Simulation summary

## ClH2NdO2 (010) (P2_1/m), film thickness 3.8 Å
PBEsol results
distance between the film's outermost nuclei: 4.410 Å
shortest distance between two atoms: 0.971 Å

## Rb2H2Te (C2/c), (010) surface, 5.9 Å film
HSE06 results
distance between the film's outermost nuclei: 5.306 Å
shortest distance between two atoms: 0.749 Å

## AsIn2Pd3 (100) (Cmc2_1), film thickness 5.8 Å
PBEsol results
remark: doubtful: the cells may differ in a second way, such as a distortion that only some of them made, so their differences needn't come from the stated change
distance between the film's outermost nuclei: 4.105 Å

## Rb3RhH6 (Fm-3m), (110) surface, 12.2 Å film
HSE06 results
distance between the film's outermost nuclei: 11.25 Å
shortest distance between two atoms: 1.632 Å

## CsHSe (11-20) (R3m), film thickness 8.4 Å
PBEsol results
distance between the film's outermost nuclei: 6.640 Å
shortest distance between two atoms: 1.482 Å

## ClH2LuO2 (010) (P2_1/m), film thickness 3.5 Å
HSE06 results
distance between the film's outermost nuclei: 4.256 Å
shortest distance between two atoms: 0.956 Å

## Ca2H6Ru (111) (Fm-3m), film thickness 16.4 Å
HSE06 results
distance between the film's outermost nuclei: 14.44 Å
shortest distance between two atoms: 1.703 Å

## CuH2K (110) (C2/m), film thickness 16.6 Å
PBEsol results
distance between the film's outermost nuclei: 16.38 Å
shortest distance between two atoms: 1.535 Å

## HMgN (110) (Ama2), film thickness 7.0 Å
HSE06 results
distance between the film's outermost nuclei: 6.960 Å
shortest distance between two atoms: 1.026 Å

## BaBiIn3 (100) (I4mm), film thickness 4.9 Å
PBEsol results
remark: doubtful: the cells may differ in a second way, such as a distortion that only some of them made, so their differences needn't come from the stated change
distance between the film's outermost nuclei: 4.385 Å

## H2PdRb2 (001) (I4/mmm), film thickness 12.7 Å
HSE06 results
distance between the film's outermost nuclei: 9.972 Å
shortest distance between two atoms: 1.694 Å

## HNi2 (10-10) (P-3m1), film thickness 10.9 Å
r²SCAN results
distance between the film's outermost nuclei: 9.745 Å
shortest distance between two atoms: 1.729 Å

## AuH2Li (11-20) (R-3m), film thickness 11.0 Å
HSE06 results
distance between the film's outermost nuclei: 9.883 Å
shortest distance between two atoms: 1.644 Å

## HSSc (11-20) (P-6m2), film thickness 6.9 Å
HSE06 results
distance between the film's outermost nuclei: 5.565 Å
shortest distance between two atoms: 1.873 Å

## AgCu3Al2 (P3m1), (11-20) surface, 5.5 Å film
r²SCAN results
remark: doubtful: the cells may differ in a second way, such as a distortion that only some of them made, so their differences needn't come from the stated change
distance between the film's outermost nuclei: 4.403 Å
shortest distance between two atoms: 2.405 Å

## CoGe2Nd (001) (Cmcm), film thickness 4.1 Å
PBEsol results
distance between the film's outermost nuclei: 2.819 Å
shortest distance between two atoms: 2.301 Å

## Fr2H6Pd (110) (Fm-3m), film thickness 9.6 Å
HSE06 results
distance between the film's outermost nuclei: 8.568 Å
shortest distance between two atoms: 1.603 Å

## La2Mg5Sc (100) (I4/mmm), film thickness 12.5 Å
r²SCAN results
remark: doubtful: the cell's symmetry or starting geometry may have kept it from a lower structure
distance between the film's outermost nuclei: 10.25 Å

## ordered Cs0.2K0.8H (110) (C2/m), film thickness 11.5 Å
HSE06 results
distance between the film's outermost nuclei: 10.57 Å
shortest distance between two atoms: 2.439 Å

## AgAlLaY (110) (F-43m), film thickness 7.8 Å
r²SCAN results
remark: doubtful: the cell's symmetry or starting geometry may have kept it from a lower structure
distance between the film's outermost nuclei: 5.496 Å

## K5H3F2 (C2/m), (100) surface, 11.1 Å film
r²SCAN results
distance between the film's outermost nuclei: 10.63 Å
shortest distance between two atoms: 2.488 Å

## FH3K4 (100) (I4/mmm), film thickness 11.0 Å
HSE06 results
distance between the film's outermost nuclei: 8.463 Å
shortest distance between two atoms: 2.678 Å

## ClHORb2 (100) (P2_1/m), film thickness 12.5 Å
HSE06 results
distance between the film's outermost nuclei: 10.32 Å
shortest distance between two atoms: 0.964 Å

## AgHS (110) (Ama2), film thickness 4.3 Å
r²SCAN results
distance between the film's outermost nuclei: 4.867 Å
shortest distance between two atoms: 1.348 Å

## SrHN (I4mm), (110) surface, 15.9 Å film
HSE06 results
distance between the film's outermost nuclei: 15.19 Å
shortest distance between two atoms: 1.029 Å

## Ca2H4Pd (100) (I4/mmm), film thickness 7.0 Å
r²SCAN results
distance between the film's outermost nuclei: 6.030 Å
shortest distance between two atoms: 1.648 Å

## Al2Cu5Si (100) (I4/mmm), film thickness 7.5 Å
r²SCAN results
remark: doubtful: the cells may differ in a second way, such as a distortion that only some of them made, so their differences needn't come from the stated change
distance between the film's outermost nuclei: 5.874 Å
shortest distance between two atoms: 2.307 Å

## NbIr (P4/mmm), (101) surface, 6.9 Å film
r²SCAN results
remark: doubtful: the cell's symmetry or starting geometry may have kept it from a lower structure
distance between the film's outermost nuclei: 4.734 Å
shortest distance between two atoms: 2.636 Å

## CsH6KSi (110) (F-43m), film thickness 5.7 Å
HSE06 results
distance between the film's outermost nuclei: 4.718 Å
shortest distance between two atoms: 1.587 Å

## HInK (11-20) (R-3m), film thickness 5.1 Å
PBEsol results
distance between the film's outermost nuclei: 2.802 Å
shortest distance between two atoms: 1.916 Å

## H6IrLiRb2 (11-20) (P-3m1), film thickness 11.8 Å
HSE06 results
distance between the film's outermost nuclei: 10.97 Å
shortest distance between two atoms: 1.657 Å

## H6K2Si (11-20) (P-3m1), film thickness 7.9 Å
HSE06 results
distance between the film's outermost nuclei: 7.496 Å
shortest distance between two atoms: 1.549 Å